Computed values

At the r2SCAN level, H diffusing interstitially in Mo (molybdenum) [Im-3m] (at the top of the highest barrier on the 3D diffusion pathway, 5 Mo neighboring H) shows a shortest hydrogen-molybdenum distance of 1.77 Å, a separation of the hydrogen atom from the closest ideal H-neighboring molybdenum lattice site of 1.65 Å and a jump length λ of the hydrogen atom of 1.12 Å.